{"compound": "a-In–Ga–Zn–O with cation ratio In:Ga:Zn = 1:2:1", "system": "O atom (bonded to 1 In and 2 Ga; to 1 In and 3 Ga without the defect; 3.52 Å from the defect) at interstitial H (charge -1; as a hydroxyl; nearest metals Ga at 2.5 Å, Ga at 2.6 Å, Zn at 2.6 Å, In at 2.8 Å and Ga at 2.8 Å)", "method": "r2SCAN", "remark": "such values missed their lab check; a learned potential made the glass; it may ionize in a larger cell; metals trap two of the electrons, and in HSE06 such forms are almost never as stable as charge +1", "¹⁷O C_Q [MHz]": 5.04, "electric field gradient asymmetry parameter": 0.16}
{"compound": "amorphous InGaZnO4 cooled from the melt at 3 K/ps", "system": "O atom (bonded to 3 In and 1 Ga at 1.95 to 2.26 Å), defect-free, quenched sample 7", "method": "r2SCAN", "remark": "such values missed their lab check; a learned potential made the glass", "¹⁷O C_Q [MHz]": 2.43, "electric field gradient asymmetry parameter": 0.63}